Calculated properties

Task: estimate the evGW@r2SCAN result for NaZnSO4F (space group C2/c).
Answer: computed band gap Eg 8.81 eV

Q: What does r²SCAN give for cubic copper thiophosphate (space group P-43m) (remark: doubtful: the gap is so narrow that the bands may be crossed or inverted)?
A: The computed band gap Eg is 0.02 eV.

Q: What does HSE06+D3(BJ) give for vulcanite copper monotelluride (under biaxial strain of +1.5% in the (001) plane)?
A: The computed band gap Eg is 0.00 eV.

Task: estimate the vdW-DF-cx result for orthorhombic TiCoNi (space group Imma).
Answer: computed band gap Eg 0.00 eV

Task: estimate the HSE06 result for tetragonal Pd2NiAl3 (space group P4/mmm).
Answer: computed band gap Eg 0.00 eV

Q: What does evGW0@r2SCAN give for GeSi7 (space group Pmm2)?
A: The computed band gap Eg is 1.14 eV.

Task: estimate the LDA result for Mg2CdZnTe4 (space group Cm).
Answer: computed band gap Eg 1.20 eV

Task: estimate the WC result for monoclinic PbCdSn2Te4 (space group C2/m).
Answer: computed band gap Eg 0.00 eV

Q: What does LDA give for YInN2 (space group I41/amd)?
A: The computed band gap Eg is 1.46 eV.

Q: What does r2SCAN+SOC give for AuCu4In2Sn (space group Pmm2)?
A: The computed band gap Eg is 0.00 eV.

Q: What does HSE06 give for trigonal LaY2NO2 (space group P-3m1)?
A: The computed band gap Eg is 0.00 eV.

Task: estimate the HSE06 result for tetragonal Zn5Cu4 (space group I4/mmm).
Answer: computed band gap Eg 0.00 eV

Q: What does GAM give for cubic RhAsSe (space group P213)?
A: The computed band gap Eg is 0.61 eV.

Task: estimate the HSE06 result for rhombohedral Ta4W (space group R-3m) (uniaxial [11-20] strain of -1.5%).
Answer: computed band gap Eg 0.00 eV

Q: What does SCAN+rVV10 give for tetragonal RbKMgH4 (space group I4mm) (under 15 GPa pressure)?
A: The computed band gap Eg is 4.25 eV.

Task: estimate the HSE06 result for tetragonal Hf2ZrCu (space group P4/mmm).
Answer: computed band gap Eg 0.00 eV